DFT results

NH2 adsorbed on bare Re(0001) (coverage 0.95 per nm², intact) was studied in rev-vdW-DF2, where its shortest adsorbate–surface N–Re distance equals 2.15 angstrom.